Simulation summary

RuAl (110) surface, no adsorbates, etch step HCl(g) → Cl (on 2 Ru) + H (on 2 Ru) (HCl breaking its H-Cl bond), 1.00 nm² cell; RPBE//r2SCAN+rVV10 (remark: not checked against measurements; a state may be no true minimum; its electronic state is in doubt; r2SCAN+rVV10's magnetism here may be an artefact); reaction energy with the separated reactants as the zero of energy: -1.53 eV
isolated neutral Al–P diatomic system, lowest electronic state found, relative to the separate atoms; scalar-relativistic PBE0 (remark: not checked against measurements); potential energy of interaction with the atoms 0.125 Å apart: 9977.2 eV; potential energy of interaction with the atoms 0.15 Å apart: 7339.7 eV; potential energy of interaction with the atoms 0.2 Å apart: 4298.1 eV; potential energy of interaction with the atoms 0.25 Å apart: 2700.8 eV; potential energy of interaction with the atoms 0.3 Å apart: 1804.6 eV; potential energy of interaction with the atoms 0.35 Å apart: 1276.0 eV
Pd5TlP (space group P4/mmm), r2SCAN structure; DFT-r2SCAN; ρ₀λ product along a (constant mean free path approximation): 40.4 ×10⁻¹⁶ Ω m²; resistivity–mean free path product for transport along c, constant-λ approximation: 23.4 ×10⁻¹⁶ Ω m²; resistivity-mean free path product ρλ in the constant-λ approximation (from the orientationally averaged conductivity): 32.5 ×10⁻¹⁶ Ω m²
InGaZnO4 (amorphous, 6.9 surface OH per nm²), C atom (in C2H7InNO; bonded to 3 H and N; one of 2 alike) of the adsorbed product of the step O-In(NMe2)2* + H2O → O-In(NMe2)(OH)* + HNMe2 (earlier: In(NMe2)3 monomer binds at O-H and loses NMe2 as HNMe2), coverage 0.86 per nm²; r2SCAN ΔSCF on r2SCAN+rVV10 geometries (remark: not checked against measurements; one small patch, and a learned potential made the glass; the surface is metastable, as it has a lower form; the product may have lower forms); core-level C 1s binding-energy shift (relative to C bonded to 3 H and N in gaseous In(NMe2)3): -0.19 eV; initial-state part of the C 1s shift (relative to C bonded to 3 H and N in gaseous In(NMe2)3): 0.68 eV; final-state (screening) part of the C 1s shift (relative to C bonded to 3 H and N in gaseous In(NMe2)3): -0.87 eV
amorphous In-Ga-O with In:Ga = 3:1, In atom (bonded to 5 O; 2.63 Å from the defect) at an O vacancy holding one H (charge -1; as H on metal; the missing O was bonded to 3 In and 1 Ga; nearest metals Ga at 1.3 Å, In at 1.7 Å, In at 2.6 Å, In at 2.6 Å and In at 3.7 Å); LAK on r2SCAN geometries (remark: such values missed their lab check, which had only other elements; a learned potential made the glass; metals trap two of the electrons, and in HSE06 such forms are almost never as stable as charge +1); ¹¹⁵In NMR quadrupolar coupling parameter C_Q: -191 MHz
wurtzite GaN with Y on 8.33% of the cation sites, (0001) film at +1% biaxial strain, one quasi-random Ga44Y4N48 cell, single domain; DFT (LDA) (remark: the same calculation in r2SCAN+rVV10 missed its lab check); piezoelectric charge constant d33,f of a clamped film, perpendicular to the film plane: 4.21 pm/V
the gas-phase dissociation SF3Br⁻ → SF2Br⁻ + F; ωB97M-V//ωB97X-D3(BJ) (remark: not checked against measurements); dissociation energy at 0 K: 2.62 eV
elementary step Al(C2H5)Cl2* + * → AlCl2* + C2H5* on Al-terminated Al3Ta(110); RPBE//rev-vdW-DF2 (remark: the saddle is mainly another motion than the bond's breaking); activation energy from the adsorbed reactant: 0.68 eV; ETS relative to the gas-phase reactant: -0.40 eV
3C-SiC, H in an interstitial position (H_i), 3C polytype, charge -1, Td symmetry, local vibrational mode: the only one, 3-fold degenerate; DFT-r2SCAN; harmonic frequency ω: 1445 cm-1; wavenumber ν̃ in the harmonic approximation from the smaller displacement set of the XC functional comparison: 1449 cm-1; harmonic vibrational frequency of the deuterated defect (H → D): 1068 cm-1
the gas-phase dissociative electron attachment e⁻ + AsMe2 → AsMe + CH3⁻; r2SCAN-D4//ωB97X-D3(BJ) (remark: not checked against measurements); thermochemical onset at 0 K: 2.52 eV
Ru (0001), bare, reaction Ru(EtCp)(dmpd) → C14H19Ru* + H* (by C-H scission; Ru(EtCp)(dmpd) = (2,4-dimethylpentadienyl)(ethylcyclopentadienyl)ruthenium) at a full inhibitor layer of (dimethylamino)trimethylsilane (bound by SiMe3(NMe2) → SiC5H14N* + ½ H2; 1.9 per nm²), less one molecule per cell,, 1.57 nm² cell, gas at 10 Pa; transition-state theory on rev-vdW-DF2//r2SCAN+rVV10 (remark: not checked against measurements; an unconfirmed saddle; with estimated vibrations); log10 of the net rate per site in s⁻¹ at 150 °C, ignoring competing reactions: 4.2; log10 of the net rate per site in s⁻¹ at 250 °C, ignoring competing reactions: 4.1; log10 of the net rate per site in s⁻¹ at 350 °C, ignoring competing reactions: 4.1
In-Ga-Zn oxide (amorphous, 2:2:1 metal atomic ratio), Ga atom (bonded to 4 O; 3.42 Å from the defect) at interstitial H (charge +1; as a hydroxyl; nearest metals Zn at 2.4 Å, In at 2.4 Å, Zn at 2.6 Å, Ga at 2.7 Å and Zn at 2.9 Å); DFT-r2SCAN (remark: such values missed their lab check; a learned potential made the glass); ⁷¹Ga quadrupolar coupling constant C_Q: 30.8 MHz; asymmetry parameter of the nuclear quadrupole interaction: 0.67
gas-phase electron-impact dissociative ionization TaBr + e⁻ → Ta⁺ + Br + 2e⁻; B2GP-PLYP-D3(BJ)//ωB97X-D3(BJ) (remark: not checked against measurements; a ground state's spin is unsure; spin-contaminated; an atom's spin-orbit lowering may be too small); thermochemical onset at 0 K: 11.20 eV
Al3Ni (space group Pnma), Al vacancy (V_Al), the 4c Al site; DFT-r2SCAN; relaxation volume in a 192-site supercell: -1.6 Å^3; shortest vacancy–Ni distance: 2.55 Å
interstitial hydrogen in amorphous In2O3, 180-atom sample no. 5; HSE06 (relaxed in HSE06) + transition-state theory with r2SCAN prefactors (remark: a learned potential made the glass; the activation energy is too high, to judge by measurements); diffusion activation energy of the defect (charge state +1, 100–400 °C): 1.29 eV; log₁₀(D₀ / cm² s⁻¹) for charge state +1, 100–400 °C: -0.9
amorphous In-Zn-O with In:Zn = 1:5, O atom (bonded to 1 In and 3 Zn; 2.55 Å from the defect) at interstitial H (charge -1; as H on metal; nearest metals Zn at 1.6 Å, Zn at 1.7 Å, Zn at 2.7 Å, Zn at 2.7 Å and Zn at 2.8 Å); DFT-r2SCAN (remark: such values missed their lab check; a learned potential made the glass; usually not the lowest form at this charge); ¹⁷O C_Q: -2.47 MHz; asymmetry parameter of the nuclear quadrupole interaction: 0.77
Rh(C2H5)Cl2(ads) → RhCl2(ads) + C2H5(ads) on Rh(111); r2SCAN+rVV10//rev-vdW-DF2 (remark: the same calculation in rev-vdW-DF2 missed its lab check; the slab's lower magnetic state isn't used); activation energy from the adsorbed reactant: 0.50 eV
Sn_4 cluster on the clean TiN(100) surface, unreacted with the surface; DFT-PBEsol (remark: the same calculation in r2SCAN+rVV10 missed its lab check); energy of the heaped or upright form less the flat-lying form: 1.04 eV
the gas-phase ion-pair formation e⁻ + GeCl3(acac) → GeCl2(acac)⁺ + Cl⁻ + e⁻, acac: acetylacetonato; ωB97M-V//ωB97X-D3(BJ) (remark: not checked against measurements); thermochemical onset at 0 K: 5.79 eV
diamond cubic Si (space group Fd-3m), B on Si's site next to interstitial Si, charge 0, spin 1/2, about Cs symmetry, nucleus: Si with 4 Si at 2.33 to 2.36 Å, 3.25 Å from the atom with the most spin; DD-PBE0 on HSE06 geometries (remark: this charge is never the stable one; the isotropic part lacks core polarization); ²⁹Si isotropic hyperfine coupling constant: -68.2 MHz; axial component b of the ²⁹Si hyperfine tensor (A∥ = a + 2b): -16.6 MHz
an extra Ga atom in amorphous AlN, mean over cells' lowest sites; r2SCAN+rVV10 on r2SCAN geometries (remark: not checked against measurements; a learned potential made the glass); (+3/+1) level relative to the valence band maximum: 0.83 eV
amorphous WO3, OH coverage 4.1 nm⁻² (native WOx model), reaction HfCp2Cl2 → Hf(C5H5)2Cl* + Cl* (HfCp2Cl2 = dichlorobis(cyclopentadienyl)hafnium), 1.46 nm² cell; optB88-vdW//r2SCAN+rVV10 (remark: not checked against measurements; one patch of a glass that a learned potential made); ΔE, separated reactants → adsorbed products: -1.12 eV
gaseous ZrF4(OH2), name: aquatetrafluorozirconium; r2SCAN-D4//ωB97X-D3(BJ) (remark: not checked against measurements); vertical IE: 12.54 eV; vertical electron affinity: 0.16 eV; adiabatic electron affinity (optimised anion fragmented but still loosely held together): 0.36 eV; anion vertical detachment energy (anion consists of loosely bound fragments): 2.34 eV
atomic F adsorbed on α-cristobalite SiO2(101) with 4.9 single silanols per nm², coverage 0.61 per nm²; rev-vdW-DF2//r2SCAN+rVV10 (remark: the same calculation in r2SCAN+rVV10 missed its lab check; at best metastable, as a reacted form is lower in r2SCAN+rVV10; a bond of the surface opens); E_ads (negative for stable adsorption): -1.28 eV; adsorption energy with respect to 1/2 F2(g): -0.11 eV
In-Ga-Zn oxide (amorphous, 2:1:1 metal atomic ratio), O atom (bonded to 2 In and 1 Ga; 3.05 Å from the defect) at an O vacancy holding one H (charge -1; as H on metal; the missing O was bonded to 3 In and 1 Zn; nearest metals Zn at 1.9 Å, In at 2.2 Å, In at 2.2 Å, In at 2.8 Å and Zn at 3.5 Å); HSE06 on r2SCAN geometries (remark: such values missed their lab check; a learned potential made the glass; it may ionize in a larger cell; metals trap two of the electrons, and in HSE06 such forms are almost never as stable as charge +1); ¹⁷O C_Q: 4.55 MHz
Si-Ge bond oxidation in an aqueous medium with HO2⁻ as the oxidant (SiGe represented by a SiH2(OH)-GeH3 cluster), 3 further explicit waters, etchant at 1 mol/L, multistep oxidation; ωB97M-V/SMD//B3LYP-D4 (remark: this method missed its lab check; ωB97M-V's barriers for Ge and SiGe are far above those from measured etch rates); activation free energy at 25 °C (largest rise from the reactants or any earlier minimum): 33.4 kJ mol⁻¹; per-bond log10 TST rate (rate in s⁻¹) for 1 M etchant at T = 25 °C: 6.9; Eyring log(k2/M⁻¹ s⁻¹) per bond at 25 °C and infinite dilution: 9.1
inward diffusion of O at the Ru/Si-terminated CsCl-type RuSi(110) surface, the most weakly bound atom of an adsorbed layer of 5.5 O atoms/nm² (4 per cell), with the others left on the surface, from its most stable site on the surface to that 2.15 to 4.3 Å deep; BEEF-vdW + harmonic transition-state theory on rescaled rev-vdW-DF2 geometries and vibrations (remark: not checked against measurements; the layer reconstructs the surface, and other reconstructions may be lower); log₁₀(k/s⁻¹) at 200 °C: -28.3; log₁₀(k/s⁻¹) at 300 °C: -21.1; log₁₀(k/s⁻¹) at 400 °C: -16.1
Mo (space group Im-3m), Al on Mo's site at the 1/2⟨111⟩ 71° mixed dislocation, Burgers vector 1/2⟨111⟩, line along ⟨111⟩, glide plane (110), one defect per 8.1 Å of line; DFT-PBEsol; Al nearest-neighbour distance in bulk: 2.74 Å; Löwdin charge of Al in the bulk: -0.62 e
Si3N4 on polar Al0.25Ga0.75N surfaces, interstitial H (charge -1; 0.9 Å into the amorphous Si3N4 from the interface at the metal face (0001) of Al0.25Ga0.75N; nearest its centre are H at 0.0 Å, Si at 1.5 Å and H at 2.1 Å) in a stack; PBEsol on HSE06 geometries (remark: atoms' shifts narrowly missed their lab check; one small model of the interface; a bond of the stack has broken); Si 2p ΔBE due to the defect (initial state, single atom, r = 1.5 Å from the defect centre): -0.35 eV; Ga 2p ΔBE due to the defect (initial state, single atom, r = 2.3 Å from the defect centre): -0.41 eV; Ga 2p ΔBE due to the defect (initial state, single atom, r = 2.5 Å from the defect centre): -0.59 eV; initial-state N 1s core-level shift (CLS) in binding energy due to the defect for a single atom at 2.5 Å from its centre (lower in value of 2 inequivalent sites there): -0.49 eV; defect-induced N 1s XPS binding energy shift in the initial-state approximation for the one atom of the higher-valued of 2 types located 2.5 Å from the center of the defect: 1.14 eV; Al 2p ΔBE due to the defect (initial state, single atom, r = 2.5 Å from the defect centre): -0.41 eV
the gas-phase ion-pair formation e⁻ + TeOCl2 → TeCl2⁺ + O⁻ + e⁻; PBE0-D3(BJ)//ωB97X-D3(BJ) (remark: not checked against measurements); thermochemical onset at 0 K: 10.97 eV
reaction of SiF(CH2SiH3)3 with H2O in water to give SiH3(CH3) and SiF(OH)(CH2SiH3)2, undissociated molecules at 1 mol/L in pure water, no explicit solvent; r2SCAN-D4/SMD//B3LYP-D4 (remark: checked against only a few measurements); free-energy change ΔG from reactants to products at 25 °C: -101.2 kJ mol⁻¹
gas-phase reaction AuMe3(PH3) → AuMe3 + PH3; r2SCAN-D4//PBE0-D3(BJ) (remark: this method missed its lab check); reaction enthalpy for bond cleavage at 298 K: 119.9 kJ mol⁻¹